{"compound": "RuSn2", "space_group": "#140", "method": "LDA", "calculated band gap [eV]": 0.00}
{"compound": "Hf5Ge3", "space_group": "P63/mcm", "method": "optPBE-vdW", "density of states within about 0.4 eV of the Fermi level [states/eV per atom]": 0.534}